{"formula": "Pt2CuAl", "sg": "P4/mmm, tetragonal", "xc": "MACE-MPA-0 (machine-learned potential)", "volume per atom [Å³ per atom]": 14.1}
{"formula": "AlPt", "sg": "Pmma, orthorhombic", "xc": "WC", "density of electronic states g(E) within roughly 0.4 eV on either side of the Fermi level [states/eV per atom]": 0.322}
{"formula": "CdZnTe2", "sg": "Pmc21, orthorhombic", "xc": "r2SCAN", "ΔEf [eV/atom]": -0.55}
{"formula": "Heusler Co2MnGa", "sg": "Fm-3m, cubic", "case": "+1.6% uniaxial strain along [110]", "xc": "HSE12", "density of electronic states g(E) within roughly 0.2 eV on either side of the Fermi level [states/eV per atom]": 0.204, "spin polarization near the Fermi level [%]": 10.94, "largest local magnetic moment (spin contribution) [μB]": 4.149, "observed": "unstrained Co2MnGa (L21, Fm-3m): ordered moment = 3 μB (for Mn)"}
{"formula": "InAl2P2As", "sg": "I-4m2, tetragonal", "case": "-2.4% uniaxial strain along [110]", "xc": "r2SCAN", "strain-induced change in total energy [meV per atom]": 3.142, "longitudinal stress in uniaxial tension (+) or compression (−) [GPa]": -1.769}
{"formula": "1T-NbSe2", "sg": "P-3m1", "xc": "vdW-DF-cx", "density of electronic states g(E) within roughly 0.2 eV on either side of the Fermi level [states/eV per atom]": 0.558, "mean Fermi velocity ⟨vF⟩ [10⁵ m/s]": 5.035}
{"formula": "LaPdP", "sg": "F-43m", "xc": "AM05", "incompressibility [GPa]": 99}
{"formula": "SrMn2F6", "sg": "P-31m, trigonal", "xc": "r2SCAN", "remark": "without LO-TO splitting", "highest-frequency Γ mode without LO–TO splitting [cm^-1]": 422}